amorphous In-Zn oxide (In:Zn = 1:3), In atom (bonded to 5 O and 1 H; to 6 O without the defect; 2.08 Å from the defect) at an O vacancy holding two H (charge 0; as two H on metals; the missing O was bonded to 3 In and 1 Zn; nearest metals In at 2.1 Å, Zn at 2.1 Å, In at 2.2 Å, In at 2.6 Å and Zn at 2.9 Å) / r2SCAN (remark: not checked against measurements; a learned potential made the glass; with the core hole its sign may differ) / ΔEB(In 1s, initial state) with respect to the pristine-film In average 0.25 eV / initial-state contribution to the In 1s binding energy shift, referenced to the same atom with no defect present 0.19 eV
amorphous phase of InGaZnO4 (3 K/ps quench), O atom (bonded to 2 Ga and 1 Zn; 3.44 Å from the defect) at interstitial H (charge +1; as a hydroxyl; nearest metals Zn at 2.3 Å, In at 2.7 Å, In at 2.7 Å, In at 2.8 Å and Zn at 3.0 Å) / LAK on r2SCAN geometries (remark: such values missed their lab check; a learned potential made the glass) / NQCC C_Q for ¹⁷O 4.66 MHz
a single Al adatom on Al(111) / r2SCAN+rVV10 / closest Al separation at the energetically most favourable adsorption site 2.64 Å / adatom height at the lowest-energy site, relative to the outermost atom of the clean surface 1.95 Å / abs(ms) of the adatom from Hirshfeld partitioning, lowest-energy adsorption site 0.00 Bohr magnetons / ΔE_hcp-fcc -0.043 eV
HfZrO4 [Pc], vacancy of Zr, polar orthorhombic phase, Hf and Zr in alternate (001) planes, charge -4, atom: Zr with 7 O at 1.92 to 2.31 Å, 3.7 Å from the defect / r2SCAN ΔSCF (remark: such values missed their lab check, which had only other elements) / Zr 3d core-electron binding energy shift (ΔCEBE) relative to the pristine lattice -0.85 eV / initial-state contribution to the Zr 3d core-level shift relative to the perfect crystal -0.86 eV / screening contribution to the Zr 3d binding-energy shift with respect to the pristine crystal 0.01 eV